Calculated properties

We ran HSE06+D3(BJ) on a singly coordinated O bonded to one Al near the a-Al2O3/monolayer MoS2 interface (z = 0.3 Å into amorphous Al2O3, with z = 0 at interface 2) (remark: one site in one model; a nearby site is lower; a lower state of another sort isn't counted; includes a wider rearrangement of the stack; this method missed its lab check) and found that its ε(+1/-1) − E_VBM (monolayer MoS2) is 1.56 eV.
We ran HISS on near-interface V_O, amorphous SiO2 on 1L MoS2 (interface 1, depth 2.7 Å into a-SiO2, 2 silicon neighbors) (remark: one site in one model; one charge is only metastable; the same calculation in HSE06 missed its lab check) and found that its ε(+1/0) − E_VBM (monolayer MoS2) is -0.26 eV.
We ran TASK on near-interface V_S, amorphous HfO2 on 1L MoS2 (1.5 Å from interface 2 on the monolayer MoS2 side, 3-fold Mo-coordinated site) (remark: one site in one model; a broken-symmetry spin state; the same calculation in HSE06 missed its lab check) and found that its ε(0/-1) − E_VBM (monolayer MoS2) is 1.45 eV.